DFT-PBEsol run on InBP2 (R3m), Al at the In position, 1-in-7 replacement finished: substitution energy = -1.4 eV
revTPSS run on 2H-AlP, Ge at the P position, 1-in-18 replacement (remark: doubtful: it includes the strain energy of another functional's geometry) finished: substitution energy = 2.5 eV
MACE-MPA-0 (machine-learned potential) run on Mo3S4SeTe (Cm), Br substituting for S (site 1 of 4), 1 in 20 (remark: doubtful: it includes the strain energy of another functional's geometry) finished: substitution energy = 1.0 eV
WC run on Al2O3 (R3m), Si at the Al position (6-fold site), 1-in-14 replacement (remark: doubtful: it includes the strain energy of another functional's geometry) finished: substitution energy = 4.4 eV
DFT-PBEsol run on β-Si3N4 (P6_3/m), In at the Si position, 1-in-12 replacement finished: substitution energy = 5.9 eV
DFT-PBE run on AlGaO3 (P-1), In at the Al position, 1-in-6 replacement (remark: doubtful: it includes the strain energy of another functional's geometry) finished: substitution energy = 4.6 eV
PBE+D3(BJ) run on ordered NbSe1.75Te0.25 (P3m1), Ta at the Nb position (site 4 of 4), 1-in-12 replacement finished: substitution energy = 0.1 eV
PET-OMat-S (machine-learned potential) run on BiSbTe3, I substituting for Te (next to 2 Bi and 1 Sb) in a sheet, 1 in 12 finished: substitution energy = -0.1 eV
MACE-MPA-0 (machine-learned potential) run on B2 CuPd, Ag at the Cu position, 1-in-16 replacement finished: substitution energy = 0.5 eV
SevenNet-0 (machine-learned potential) run on Ag2Se (P2_12_12_1), Te at the Se position, 1-in-8 replacement finished: substitution energy = 0.0 eV
MACE-MPA-0 (machine-learned potential) run on H-LaBO3 (P2_1/m), N at the O position (site 1 of 2), 1-in-18 replacement finished: substitution energy = 4.7 eV
DFT-PBEsol run on Sr2PdO3 (Immm), Fe at the Pd position, 1-in-5 replacement (remark: doubtful) finished: substitution energy = -1.6 eV
SevenNet-l3i5 (machine-learned potential) run on Cd2Ta2O7 (Fd-3m), Bi at the Cd position, 1-in-8 replacement finished: substitution energy = -0.1 eV
r2SCAN+D3(BJ) run on WMo2SnTe8 (Pm), Sb at the Te position (site 8 of 8), 1-in-16 replacement finished: substitution energy = 0.7 eV
PET-OMat-S (machine-learned potential) run on Si6C5Ge (Cm), S at the C position (site 3 of 5), 1-in-15 replacement finished: substitution energy = 1.3 eV
DFT-PBEsol run on ordered CdS0.5Se0.5 (P3m1), Ga at the Cd position (site 3 of 6), 1-in-18 replacement finished: substitution energy = 0.7 eV